Relaxed structures from a DFT study of La substituting for Hf at the (-111) twin boundary in monoclinic HfO2

They can include metastable forms and reference structures, such as a clean host or a free molecule. Learned potentials proposed many of the starting structures, and made any amorphous part.

A periodic cell (120 Hf and 240 O atoms), relaxed in r2SCAN:
360
Lattice="10.2331 -6.5272 0 9.9524 6.5272 0 3.0351 1.2752 31.4417" pbc="T T T"
O 1.678 0.697 0.03
O 8.406 0.697 0.03
O 15.135 0.697 0.03
O 10.044 -2.743 0.258
O 6.54 3.784 0.258
O 13.268 3.784 0.258
Hf 9.977 -4.951 0.512
O 6.298 -0.585 0.459
O 13.027 -0.585 0.459
Hf 6.472 1.576 0.512
Hf 13.201 1.576 0.512
O 9.522 5.942 0.459
Hf 8.306 -1.393 0.724
Hf 15.034 -1.393 0.724
Hf 11.53 5.135 0.724
Hf 5.094 -2.082 1.123
Hf 11.823 -2.082 1.123
Hf 8.318 4.445 1.123
O 7.016 -2.951 1.224
O 13.744 -2.951 1.224
Hf 3.294 1.533 1.237
Hf 10.022 1.533 1.237
Hf 16.751 1.533 1.237
O 10.24 3.576 1.224
O 3.508 -0.627 1.57
O 10.237 -0.627 1.57
O 16.965 -0.627 1.57
O 11.543 -4.1 1.821
O 8.038 2.427 1.821
O 14.767 2.427 1.821
O 8.762 -4.913 2.138
O 5.257 1.614 2.138
O 11.986 1.614 2.138
O 8.034 -0.942 2.783
O 14.762 -0.942 2.783
O 11.258 5.585 2.783
O 5.254 -1.775 3.165
O 11.983 -1.775 3.165
O 8.478 4.752 3.165
O 3.06 1.324 3.408
O 9.789 1.324 3.408
O 16.517 1.324 3.408
Hf 3.242 -0.862 3.694
Hf 9.971 -0.862 3.694
Hf 16.699 -0.862 3.694
O 9.812 -2.902 3.816
O 6.307 3.625 3.816
O 13.036 3.625 3.816
Hf 11.762 -3.819 3.966
Hf 8.257 2.708 3.966
Hf 14.986 2.708 3.966
Hf 8.519 -4.461 4.136
Hf 5.015 2.066 4.136
Hf 11.743 2.066 4.136
O 10.466 -5.348 4.311
O 6.961 1.179 4.311
O 13.69 1.179 4.311
Hf 6.775 -0.854 4.391
Hf 13.504 -0.854 4.391
Hf 9.999 5.673 4.391
O 7.006 -3.045 4.703
O 13.735 -3.045 4.703
O 10.23 3.482 4.703
O 4.783 0.04 4.902
O 11.512 0.04 4.902
O 18.24 0.04 4.902
O 8.699 -0.751 5.287
O 15.427 -0.751 5.287
O 11.923 5.776 5.287
O 11.556 -3.363 5.957
O 8.052 3.164 5.957
O 14.78 3.164 5.957
O 8.753 -4.184 6.326
O 5.248 2.343 6.326
O 11.977 2.343 6.326
O 6.528 -1.079 6.542
O 13.257 -1.079 6.542
O 9.752 5.448 6.542
Hf 6.768 -3.271 6.849
Hf 13.496 -3.271 6.849
Hf 9.991 3.256 6.849
O 3.073 1.22 6.966
O 9.801 1.22 6.965
O 16.53 1.22 6.965
Hf 5.021 0.329 7.097
Hf 11.749 0.329 7.097
Hf 18.478 0.329 7.097
Hf 1.775 -0.332 7.29
Hf 8.503 -0.333 7.29
Hf 15.232 -0.333 7.29
O 3.723 -1.224 7.421
O 10.451 -1.224 7.421
O 17.18 -1.224 7.421
Hf 10.261 -3.259 7.538
Hf 6.756 3.268 7.538
Hf 13.485 3.268 7.538
O 10.5 -5.452 7.845
O 6.996 1.075 7.845
O 13.724 1.076 7.845
O 8.276 -2.347 8.061
O 15.004 -2.347 8.061
O 11.5 4.18 8.061
O 12.201 -3.168 8.43
O 8.696 3.36 8.43
O 15.425 3.36 8.43
O 4.825 0.748 9.1
O 11.553 0.748 9.1
O 18.282 0.748 9.1
O 2.012 -0.043 9.485
O 8.741 -0.043 9.485
O 15.469 -0.043 9.485
O 10.022 -3.485 9.684
O 6.518 3.042 9.684
O 13.246 3.042 9.684
Hf 6.749 0.851 9.996
Hf 13.477 0.851 9.996
Hf 20.205 0.851 9.996
O 6.563 -1.182 10.076
O 13.291 -1.183 10.076
O 9.787 5.345 10.076
Hf 8.509 -2.069 10.251
Hf 15.238 -2.069 10.251
Hf 11.733 4.458 10.251
Hf 11.995 -2.711 10.421
Hf 8.491 3.816 10.421
Hf 15.219 3.816 10.421
O 13.945 -3.629 10.571
O 10.441 2.899 10.571
O 17.169 2.899 10.571
Hf 3.553 0.859 10.693
Hf 10.282 0.859 10.693
Hf 17.01 0.859 10.693
O 10.464 -1.327 10.979
O 17.192 -1.327 10.979
O 13.688 5.2 10.979
O 11.774 -4.756 11.222
O 8.27 1.772 11.222
O 14.998 1.771 11.222
O 5.49 0.939 11.604
O 12.219 0.939 11.604
O 18.947 0.939 11.604
O 8.267 -1.617 12.249
O 14.995 -1.617 12.249
O 11.491 4.91 12.249
O 12.214 -2.43 12.566
O 8.71 4.097 12.566
O 15.438 4.097 12.566
O 3.287 0.624 12.817
O 10.016 0.624 12.817
O 16.744 0.624 12.817
Hf 16.959 -1.536 13.15
O 10.013 -3.579 13.163
Hf 10.23 -1.536 13.15
O 6.508 2.948 13.163
O 13.237 2.948 13.163
Hf 13.454 4.99 13.15
Hf 11.934 -4.448 13.264
Hf 8.43 2.079 13.264
Hf 15.158 2.079 13.264
Hf 5.218 1.389 13.663
Hf 11.947 1.39 13.663
Hf 18.675 1.39 13.663
Hf 7.052 -1.579 13.875
Hf 13.781 -1.579 13.875
O 7.226 0.582 13.928
O 13.954 0.583 13.928
O 20.683 0.582 13.928
Hf 10.276 4.948 13.875
O 13.713 -3.788 14.129
O 10.208 2.74 14.129
O 16.936 2.739 14.13
O 5.118 -0.701 14.357
O 11.847 -0.701 14.357
O 18.575 -0.701 14.357
O 8.961 -1.326 14.716
O 15.69 -1.325 14.716
O 12.185 5.202 14.716
O 5.368 2.229 15.523
O 12.097 2.229 15.523
O 18.825 2.229 15.522
O 11.628 -3.295 15.744
O 8.123 3.233 15.745
O 14.852 3.233 15.745
O 6.998 -1.937 16.063
O 13.726 -1.937 16.063
O 10.222 4.59 16.063
O 3.573 0.359 16.195
O 10.302 0.359 16.195
O 17.03 0.359 16.195
Hf 13.655 -4.095 16.348
Hf 10.15 2.432 16.348
Hf 16.879 2.432 16.348
Hf 5.044 -1.132 16.515
Hf 11.773 -1.132 16.515
Hf 18.501 -1.132 16.515
Hf 8.471 -0.542 16.726
Hf 15.2 -0.542 16.726
Hf 11.696 5.985 16.726
O 6.481 0.32 16.922
O 13.209 0.32 16.922
O 19.938 0.32 16.922
Hf 10.192 -4.14 17.008
Hf 6.687 2.388 17.008
Hf 13.416 2.388 17.008
O 9.914 -1.955 17.308
O 16.642 -1.955 17.308
O 13.137 4.572 17.308
O 12.106 -5.029 17.549
O 8.601 1.498 17.549
O 15.33 1.498 17.549
O 4.652 2.532 17.945
O 11.38 2.531 17.945
O 18.108 2.531 17.945
O 12.115 -1.703 18.488
O 8.611 4.824 18.488
O 15.339 4.824 18.488
O 8.182 -0.851 18.866
O 14.91 -0.851 18.866
O 11.406 5.676 18.866
O 10.379 -3.934 19.169
O 6.875 2.593 19.169
O 13.603 2.593 19.169
Hf 10.156 -1.747 19.442
Hf 16.884 -1.747 19.442
Hf 13.38 4.78 19.442
O 3.633 0.301 19.5
O 10.361 0.301 19.5
O 17.09 0.301 19.5
Hf 11.896 -5.348 19.688
Hf 8.392 1.18 19.688
Hf 15.12 1.18 19.688
Hf 4.901 1.861 19.88
Hf 11.629 1.861 19.88
Hf 18.358 1.861 19.88
O 13.174 -3.8 20.085
Hf 6.661 -1.763 20.098
Hf 13.389 -1.763 20.098
O 9.67 2.727 20.085
O 16.398 2.727 20.085
Hf 9.884 4.764 20.098
O 6.423 0.421 20.416
O 13.151 0.421 20.416
O 19.88 0.421 20.416
O 8.641 -2.645 20.65
O 15.369 -2.645 20.65
O 11.864 3.882 20.65
O 11.451 -1.82 21.008
O 7.946 4.707 21.008
O 14.675 4.707 21.008
O 8.609 0.696 21.675
O 15.337 0.696 21.675
O 11.832 7.223 21.675
O 4.678 1.556 22.05
O 11.406 1.556 22.05
O 18.134 1.556 22.05
O 6.897 -1.548 22.262
O 13.626 -1.548 22.262
O 10.121 4.979 22.262
O 10.361 -3.845 22.649
Hf 6.662 0.64 22.566
Hf 13.391 0.64 22.567
Hf 20.119 0.64 22.567
O 6.856 2.682 22.649
O 13.585 2.682 22.649
Hf 8.406 -2.953 22.832
Hf 15.134 -2.953 22.832
Hf 11.63 3.574 22.832
Hf 11.658 -2.302 22.997
Hf 8.154 4.225 22.997
Hf 14.882 4.225 22.997
O 9.703 -1.41 23.18
O 16.432 -1.409 23.18
O 12.927 5.118 23.18
Hf 3.169 0.633 23.262
Hf 9.897 0.633 23.262
Hf 16.626 0.633 23.262
O 13.167 -3.706 23.567
O 9.662 2.821 23.567
O 16.391 2.821 23.567
O 5.153 -0.284 23.779
O 11.882 -0.284 23.779
O 18.61 -0.284 23.779
O 7.951 0.576 24.154
O 14.679 0.576 24.154
O 21.408 0.576 24.154
O 15.342 -3.435 24.821
O 11.837 3.093 24.821
O 18.566 3.093 24.821
O 11.424 -2.61 25.179
O 7.919 3.917 25.179
O 14.647 3.917 25.179
O 3.408 0.852 25.413
O 10.137 0.852 25.413
O 16.865 0.852 25.413
Hf 13.403 -3.492 25.731
O 6.89 -1.455 25.744
O 13.618 -1.455 25.744
Hf 9.899 3.035 25.731
Hf 16.627 3.035 25.731
O 10.114 5.073 25.744
Hf 11.658 -0.589 25.949
Hf 18.387 -0.589 25.949
Hf 14.882 5.938 25.949
Hf 8.167 0.093 26.141
Hf 14.896 0.093 26.141
Hf 11.391 6.62 26.141
O 6.198 0.971 26.329
O 12.926 0.971 26.329
O 19.655 0.971 26.329
Hf 9.908 -3.508 26.387
Hf 6.404 3.019 26.387
Hf 13.132 3.019 26.387
O 9.685 -1.321 26.66
O 16.413 -1.321 26.66
O 12.909 5.206 26.66
O 11.882 -4.404 26.963
O 8.377 2.123 26.963
O 15.106 2.123 26.963
O 14.677 -3.552 27.341
O 11.173 2.975 27.341
O 17.901 2.975 27.341
O 11.908 -1.259 27.884
O 18.636 -1.259 27.884
O 15.132 5.268 27.884
O 7.958 -0.226 28.28
O 14.687 -0.226 28.28
O 11.182 6.301 28.28
O 10.15 -3.3 28.521
O 6.645 3.227 28.521
O 13.374 3.227 28.521
Hf 9.872 -1.116 28.821
Hf 16.6 -1.116 28.821
Hf 13.095 5.412 28.821
O 3.35 0.952 28.907
O 10.078 0.952 28.907
O 16.807 0.952 28.907
Hf 8.088 1.814 29.103
Hf 14.816 1.814 29.103
Hf 21.545 1.814 29.103
Hf 4.786 2.405 29.314
Hf 11.515 2.404 29.314
Hf 18.243 2.404 29.314
Hf 13.137 -1.16 29.48
Hf 9.633 5.367 29.48
Hf 16.361 5.367 29.48
O 6.258 0.913 29.633
O 12.986 0.913 29.633
O 19.715 0.913 29.633
O 13.066 -3.318 29.766
O 9.561 3.209 29.766
O 16.29 3.209 29.766
O 8.436 -1.961 30.084
O 15.164 -1.961 30.084
O 11.66 4.566 30.084
O 11.191 -0.957 30.306
O 17.919 -0.957 30.306
O 14.415 5.57 30.306
O 7.598 2.597 31.112
O 14.326 2.597 31.112
O 21.055 2.597 31.112

A periodic cell (119 Hf, 1 La and 240 O atoms, charge -1), relaxed in r2SCAN:
360
Lattice="10.2331 -6.5272 0 9.9524 6.5272 0 3.0351 1.2752 31.4417" pbc="T T T"
O 9.176 -2.848 0.049
O 5.671 3.679 0.049
O 12.401 3.679 0.049
O 5.577 0.706 0.855
O 12.305 0.707 0.855
O 19.034 0.706 0.854
O 2.691 0.076 1.214
O 9.419 0.076 1.215
O 16.148 0.076 1.215
O 11.059 -3.363 1.442
O 7.554 3.164 1.443
O 14.284 3.164 1.443
O 7.309 -1.206 1.64
O 14.037 -1.206 1.638
O 10.533 5.321 1.639
Hf 10.989 -5.572 1.698
Hf 7.484 0.955 1.698
Hf 14.213 0.955 1.699
Hf 9.318 -2.012 1.91
Hf 16.046 -2.012 1.909
Hf 12.542 4.515 1.91
Hf 6.106 -2.702 2.311
Hf 12.834 -2.702 2.309
Hf 9.33 3.824 2.309
O 8.027 -3.572 2.406
O 14.754 -3.572 2.405
Hf 4.306 0.913 2.422
Hf 11.035 0.912 2.422
Hf 17.763 0.913 2.422
O 11.251 2.955 2.406
O 4.517 -1.248 2.754
O 11.245 -1.248 2.754
O 17.973 -1.248 2.754
O 12.553 -4.722 3.003
O 9.049 1.805 3.003
O 15.777 1.805 3.003
O 9.77 -5.537 3.321
O 6.265 0.992 3.321
O 12.994 0.99 3.321
O 9.036 -1.565 3.964
O 15.764 -1.565 3.963
O 12.26 4.963 3.963
O 6.258 -2.402 4.348
O 12.985 -2.401 4.348
O 9.482 4.125 4.347
O 4.064 0.699 4.589
O 10.793 0.699 4.59
O 17.521 0.7 4.59
Hf 4.242 -1.489 4.881
Hf 10.971 -1.488 4.881
Hf 17.698 -1.488 4.879
O 10.812 -3.528 4.995
O 7.309 2.999 4.997
O 14.037 2.998 4.995
Hf 12.762 -4.446 5.15
Hf 9.258 2.082 5.151
Hf 15.986 2.082 5.152
Hf 9.519 -5.088 5.325
Hf 6.014 1.439 5.325
Hf 12.743 1.439 5.326
O 1.234 0.552 5.491
O 7.963 0.553 5.49
O 14.691 0.552 5.49
Hf 7.775 -1.479 5.578
Hf 14.501 -1.479 5.578
Hf 11 5.047 5.577
O 8.004 -3.672 5.885
O 14.732 -3.672 5.883
O 11.229 2.855 5.884
O 5.784 -0.588 6.078
O 12.511 -0.588 6.083
O 19.24 -0.589 6.08
O 9.697 -1.379 6.469
O 16.423 -1.378 6.465
O 12.92 5.144 6.467
O 12.547 -3.988 7.134
O 9.047 2.535 7.136
O 15.771 2.536 7.137
O 9.748 -4.818 7.503
O 6.242 1.71 7.503
O 12.97 1.71 7.504
O 7.522 -1.708 7.721
O 14.248 -1.706 7.72
O 10.747 4.819 7.722
Hf 7.756 -3.902 8.035
Hf 14.483 -3.905 8.033
Hf 10.984 2.624 8.036
O 4.06 0.587 8.13
O 10.794 0.589 8.146
O 17.52 0.591 8.136
Hf 6.009 -0.301 8.289
Hf 12.738 -0.301 8.296
Hf 19.468 -0.302 8.287
Hf 9.494 -0.964 8.479
Hf 16.218 -0.958 8.473
Hf 12.716 5.562 8.48
O 4.714 -1.858 8.597
O 11.444 -1.858 8.603
O 7.935 4.673 8.595
Hf 11.25 -3.894 8.722
Hf 7.748 2.638 8.719
Hf 14.475 2.635 8.726
O 1.255 0.442 9.032
O 7.988 0.444 9.024
O 14.708 0.446 9.026
O 9.266 -2.981 9.233
O 12.492 3.543 9.238
O 5.761 3.55 9.224
O 13.187 -3.814 9.608
O 9.687 2.734 9.608
O 16.413 2.728 9.609
O 5.796 0.13 10.269
O 12.535 0.127 10.291
O 19.26 0.121 10.275
O 16.447 -0.671 10.649
O 3.001 -0.693 10.651
O 9.731 -0.687 10.655
O 11.002 -4.113 10.858
O 7.5 2.404 10.85
O 14.24 2.407 10.868
O 7.547 -1.815 11.245
O 14.257 -1.825 11.22
Hf 7.738 0.225 11.18
Hf 14.455 0.204 11.188
Hf 10.956 6.741 11.194
O 10.777 4.708 11.281
Hf 9.492 -2.704 11.432
Hf 16.215 -2.702 11.408
Hf 12.722 3.822 11.442
Hf 12.967 -3.367 11.61
Hf 9.477 3.155 11.616
Hf 16.203 3.185 11.61
O 11.44 2.259 11.743
O 18.145 2.266 11.743
O 4.696 2.271 11.754
Hf 4.508 0.23 11.875
Hf 11.241 0.23 11.893
Hf 17.987 0.225 11.874
O 7.953 4.562 12.129
O 11.449 -1.954 12.159
O 14.677 4.568 12.168
O 2.518 1.133 12.378
O 9.258 1.133 12.382
O 15.983 1.13 12.417
O 6.445 0.288 12.748
O 13.218 0.288 12.813
O 19.898 0.321 12.772
O 15.954 -2.152 13.348
O 9.249 -2.254 13.417
O 12.502 4.255 13.433
O 9.71 3.451 13.745
O 16.43 3.468 13.747
O 13.172 -3.075 13.753
O 4.256 -0.017 14.007
O 10.989 0.013 14.007
O 17.733 -0.013 14.014
O 7.499 2.3 14.24
O 10.975 -4.205 14.313
Hf 11.204 -2.158 14.325
Hf 7.711 4.339 14.29
Hf 14.442 4.364 14.348
O 14.248 2.312 14.361
Hf 16.157 1.441 14.463
Hf 12.909 -5.087 14.551
Hf 9.429 1.462 14.563
Hf 6.217 0.767 14.773
Hf 12.935 0.78 14.849
Hf 19.655 0.763 14.847
Hf 8.032 -2.188 15.036
Hf 14.725 -2.229 14.971
O 8.178 -0.094 14.984
Hf 11.247 4.323 15.03
O 11.347 6.41 14.953
O 14.994 -0.048 15.237
O 4.582 2.15 15.198
O 17.92 2.117 15.334
O 11.33 2.151 15.258
O 6.094 -1.323 15.546
O 12.802 -1.297 15.537
O 9.293 5.124 15.575
O 16.639 -2.184 15.775
O 9.943 -1.922 15.887
O 13.152 4.615 15.926
O 12.675 -4.62 16.581
O 9.173 2.111 16.606
O 6.392 1.553 16.68
O 13.138 1.598 16.741
O 19.891 1.687 16.686
O 15.847 2.705 16.93
O 14.375 -2.619 17.134
O 8.023 -2.518 17.246
O 11.142 3.989 17.239
O 11.25 -0.19 17.309
O 18.202 -0.123 17.341
O 4.595 -0.269 17.399
Hf 4.469 1.789 17.455
Hf 11.187 1.85 17.497
Hf 17.92 1.892 17.553
Hf 6.07 -1.738 17.697
Hf 12.789 -1.483 17.787
La 16.17 -1.167 17.833
Hf 9.35 4.974 17.753
Hf 9.483 -1.131 17.898
Hf 12.734 5.413 17.916
Hf 11.269 -4.713 18.146
O 7.526 -0.293 18.125
Hf 7.743 1.762 18.139
Hf 14.435 1.892 18.244
O 10.791 6.309 18.179
O 11.034 -2.545 18.413
O 14.037 -0.133 18.431
O 7.693 3.88 18.445
O 14.157 4.006 18.52
O 9.651 0.945 18.776
O 2.964 0.959 18.796
O 16.373 1.083 18.787
O 5.7 1.991 19.091
O 19.187 1.981 19.128
O 12.367 2.038 19.15
O 13.163 -2.318 19.698
O 16.372 4.231 19.684
O 9.716 4.309 19.723
O 9.249 -1.469 20.019
O 12.462 5.113 20.07
O 16.01 -1.448 20.234
O 7.92 1.996 20.349
O 11.43 -4.511 20.354
O 14.62 2.039 20.403
Hf 11.221 -2.353 20.623
O 11.417 -0.287 20.637
O 18.162 -0.271 20.631
Hf 7.737 4.175 20.629
O 4.692 -0.272 20.693
Hf 14.421 4.216 20.662
Hf 2.716 0.616 20.88
Hf 9.444 0.599 20.867
Hf 16.166 0.604 20.877
Hf 5.959 1.287 21.042
Hf 12.666 1.282 21.052
Hf 19.413 1.279 21.057
O 14.237 -4.382 21.308
Hf 7.713 -2.352 21.28
Hf 14.447 -2.348 21.31
O 10.705 2.139 21.318
O 17.459 2.143 21.3
Hf 10.95 4.19 21.307
O 7.483 -0.174 21.591
O 14.188 -0.154 21.619
O 10.702 6.375 21.622
O 9.697 -3.225 21.847
O 6.214 3.249 21.869
O 12.905 3.311 21.863
O 12.478 -2.387 22.213
O 8.989 4.135 22.213
O 15.725 4.135 22.212
O 9.662 0.077 22.861
O 16.386 0.124 22.874
O 12.883 6.619 22.875
O 5.734 0.942 23.24
O 12.447 0.967 23.241
O 19.181 0.962 23.244
O 7.944 -2.145 23.453
O 14.675 -2.141 23.458
O 11.162 4.392 23.479
Hf 7.708 0.037 23.745
Hf 14.43 0.054 23.749
O 11.409 -4.436 23.836
O 7.912 2.079 23.847
O 14.626 2.093 23.846
Hf 10.928 6.577 23.761
Hf 9.448 -3.548 24.017
Hf 5.95 2.968 24.011
Hf 12.668 2.98 24.026
Hf 12.701 -2.895 24.187
Hf 9.195 3.63 24.193
Hf 15.927 3.63 24.19
O 10.745 -2.01 24.396
O 17.472 -2.009 24.381
Hf 4.217 0.035 24.448
Hf 10.939 0.035 24.446
O 13.97 4.52 24.389
Hf 17.666 0.037 24.451
O 14.212 -4.305 24.752
O 10.701 2.22 24.761
O 17.433 2.226 24.761
O 6.203 -0.887 24.976
O 12.925 -0.878 24.97
O 19.649 -0.877 24.978
O 8.99 -0.021 25.344
O 15.718 -0.017 25.348
O 12.216 6.519 25.353
O 6.148 2.482 26.011
O 12.873 2.486 26.016
O 19.604 2.482 26.011
O 12.463 -3.215 26.369
O 8.956 3.314 26.373
O 15.685 3.311 26.374
O 4.449 0.248 26.607
O 11.174 0.249 26.607
O 17.901 0.25 26.609
Hf 14.44 -4.098 26.915
O 7.927 -2.06 26.933
O 14.654 -2.059 26.931
Hf 10.932 2.43 26.921
Hf 17.662 2.43 26.92
O 11.149 4.469 26.931
Hf 12.692 -1.193 27.134
Hf 9.187 5.336 27.137
Hf 15.917 5.334 27.136
Hf 9.202 -0.512 27.322
Hf 15.929 -0.512 27.324
Hf 12.427 6.015 27.326
O 7.233 0.363 27.525
O 13.959 0.364 27.524
O 20.688 0.364 27.528
Hf 10.944 -4.114 27.572
Hf 7.437 2.413 27.573
Hf 14.167 2.413 27.576
O 10.716 -1.929 27.845
O 17.443 -1.928 27.847
O 13.939 4.599 27.848
O 12.916 -5.011 28.151
O 9.41 1.515 28.152
O 16.138 1.516 28.154
O 5.474 2.37 28.53
O 12.202 2.371 28.533
O 18.933 2.37 28.531
O 12.935 -1.872 29.069
O 9.431 4.652 29.071
O 16.16 4.652 29.071
O 8.985 -0.838 29.468
O 15.712 -0.838 29.469
O 12.208 5.689 29.469
O 11.179 -3.912 29.709
O 7.673 2.615 29.709
O 14.401 2.616 29.711
Hf 10.894 -1.73 30.004
Hf 17.622 -1.731 30.005
Hf 14.118 4.797 30.006
O 4.377 0.338 30.09
O 11.105 0.338 30.09
O 17.833 0.338 30.09
Hf 9.111 1.199 30.287
Hf 15.84 1.199 30.288
Hf 22.568 1.199 30.287
Hf 5.81 1.791 30.499
Hf 12.538 1.791 30.501
Hf 19.267 1.791 30.499
Hf 14.16 -1.775 30.666
Hf 10.655 4.753 30.667
Hf 17.385 4.752 30.666
O 7.279 0.298 30.817
O 14.007 0.298 30.818
O 20.736 0.298 30.817
O 14.086 -3.934 30.952
O 10.582 2.593 30.954
O 17.31 2.592 30.953
O 9.457 -2.579 31.266
O 16.184 -2.579 31.267
O 12.68 3.95 31.27
